First-principles data

Task: estimate the r²SCAN result for NTi (space group Fm3̄m, cubic) (stretched along [111], otherwise unconstrained) (remark: past the first instability in r2SCAN).
Answer: distance between the Ti-N neighbours that the load stretches most (at 32.5% tensile strain) 2.320 Å, distance between the Ti-N neighbours that the load stretches most (at 35% tensile strain) 2.342 Å, distance between the Ti-N neighbours that the load stretches most (at 37.5% tensile strain) 2.363 Å, distance between the Ti-N neighbours that the load stretches most (at 40% tensile strain) 2.384 Å, distance between the Ti-N neighbours that the load stretches most (at 42.5% tensile strain) 2.405 Å and distance between the Ti-N neighbours that the load stretches most (at 45% tensile strain) 2.425 Å